Calculations on a Zn atom (bonded to 4 O; 3.35 Å from the defect) at interstitial H (charge -1; as H on metal; nearest metals Zn at 1.7 Å, In at 2.1 Å, Zn at 2.9 Å, Ga at 3.0 Å and In at 3.2 Å) in amorphous InGaZnO4 with HSE06 on r2SCAN geometries (remark: such values missed their lab check; a learned potential made the glass; usually not the lowest form at this charge; includes a lasting rearrangement of the glass) yield a ⁶⁷Zn quadrupole coupling constant (C_Q) of 21.2 MHz.